MoPt3Pd3 (P63/m) by vdW-DF-cx => calculated VBM–CBM gap 0.00 eV
Ge2SeTe (P21/m), 2D sheet, 1-layer by GLLB-SC => calculated VBM–CBM gap 1.01 eV
PdNi4 (I4/m), (110) surface plane, 12.0 Å slab by HSE03 => calculated VBM–CBM gap 0.00 eV
Sn2Ge3C (Imm2), (100) surface, 9.7 Å film by hybrid DFT (HSE06) => calculated VBM–CBM gap 0.39 eV